At the DD-RSH-CAM level, K4In4As3P (P1) shows a theoretical energy band gap of 0.99 eV.
According to HSE06, the (100) surface of Fe4Pt4Ni (I4/mmm) (16.1 Å film) has a theoretical energy band gap of 0.00 eV.
At the PBEsol+DMFT level, Ca$_2$MgNi$_2$O$_6$ (Amm2) shows a theoretical energy band gap of 0.00 eV.
At the HSE06 level, a PtAg$_2$Cu$_3$(11$\bar{2}$0) slab (R3m) (film 6.8 angstroms in thickness) shows a theoretical energy band gap of 0.00 eV.
At the HSE06 level, a ullmannite-type IrBiSe(001) slab (film 6.3 angstroms in thickness) shows a theoretical energy band gap of 0.83 eV.
According to r2SCAN, Ca$_4$Cd$_2$AsPSb$_2$ (Cm) has a theoretical energy band gap of 1.11 eV.
At the HSE06 level, a Sr$_2$GeNAs(010) slab (P2$_1$/m) (film 5.9 angstroms in thickness) shows a theoretical energy band gap of 0.83 eV.
At the r2SCAN+D3(BJ)-ATM level, BaSrGe$_3$ (Cmcm) shows a theoretical energy band gap of 0.00 eV.
At the HSE06 level, SrHOI (Pnma) shows a theoretical energy band gap of 4.80 eV.
According to HSE06, a NaCoF$_3$(100) slab (Pnma) (film 8.4 angstroms in thickness) (remark: not the ground state) has a theoretical energy band gap of 4.71 eV.
According to HSE06, a TiNiSi-type LaPdSn(001) slab (film 7.9 angstroms in thickness) has a theoretical energy band gap of 0.00 eV.
At the HSE06 level, SrCaTi$_2$O$_6$ (I$\bar{4}$2m) shows a theoretical energy band gap of 3.65 eV.
According to HSE06, a CoZnSn(010) slab (Ama2) (film 8.1 angstroms in thickness) has a theoretical energy band gap of 0.00 eV.
According to r2SCAN+rVV10, SrNiSi$_2$ (R$\bar{3}$m) has a theoretical energy band gap of 0.00 eV.
According to HSE06, the (100) surface of Cd3SnSe4 (I-42m) (9.4 Å film) has a theoretical energy band gap of 0.57 eV.
According to HSE06, a Hg$_2$SiS$_4$(101) slab (I$\bar{4}$2m) (film 15.1 angstroms in thickness) has a theoretical energy band gap of 2.46 eV.
At the HSE06+D3(BJ) level, a 2D slab of Hf$_5$SSe$_9$ (Cm) (2 ML) shows a theoretical energy band gap of 1.30 eV.
At the HSE06 level, the (10-10) surface of AuSn2Sb (R-3m) (7.3 Å film) shows a theoretical energy band gap of 0.00 eV.
At the HSE03 level, InAlSe$_2$ (Pmn2$_1$) shows a theoretical energy band gap of 1.48 eV.
According to HSE06, a (110)-oriented surface of bismuth niobate (BiNbO$_4$) (Cmc2$_1$) (film 7.6 angstroms in thickness) (remark: doubtful) has a theoretical energy band gap of 3.81 eV. Experiment gives bulk BiNbO4 (phase not stated) a band gap of 3.5 eV.
According to HSE06, the (010) surface of WMoGe4 (Cmmm) (8.2 Å film) has a theoretical energy band gap of 0.00 eV.
According to r2SCAN+D4, barium zinc oxysulfide (BaZnOS) (Pca2$_1$) has a theoretical energy band gap of 2.32 eV. When BaZnOS (orthorhombic) is measured, the band gap is 3.9 eV.
At the HSE12 level, a 2D slab of hafnium diselenide (HfSe$_2$) (R$\bar{3}$m) (1 layer thick) shows a theoretical energy band gap of 1.55 eV. Experiment gives bulk HfSe2 (P-3m1) a band gap of 1.1 eV.
At the HSE06 level, an α-osmium tetraphosphide(010) slab (film 14.0 angstroms in thickness) shows a theoretical energy band gap of 1.10 eV. In experiments on bulk OsP4 (r, CdP4 type, P21/c), the band gap is 0.4 eV (powder, 300 to 500 K, thermal gap, twice the resistivity activation energy, resistivity vs temperature).
At the LDA level, Mg4RhNi (P4/mmm) shows a theoretical energy band gap of 0.00 eV.
According to HSE06, Ru$_2$Ni$_2$Cu (P$\bar{3}$m1) has a theoretical energy band gap of 0.00 eV.
According to HSE06, Ti3Ir2RhIn3 (P-62m) has a theoretical energy band gap of 0.00 eV.
According to r2SCAN+SOC, the (101) surface of CuHfP2 (P4/nmm) (9.9 Å film) has a theoretical energy band gap of 0.00 eV.
At the PBEsol+DMFT level, a CrTiSiN(11$\bar{2}$0) slab (R3m) (film 5.8 angstroms in thickness) shows a theoretical energy band gap of 0.00 eV.
At the HSE06 level, zinc nitride fluoride (Zn$_2$NF) (Fddd) shows a theoretical energy band gap of 1.57 eV. As measured, Zn2NF (phase not stated) has a band gap of 2.8 eV.
At the PBEsol+DMFT level, MoWTl$_2$O$_8$ (Immm) shows a theoretical energy band gap of 0.00 eV.
At the r2SCAN level, Ca$_3$PtAl$_3$Sn$_2$ (P$\bar{6}$2m) shows a theoretical energy band gap of 0.00 eV.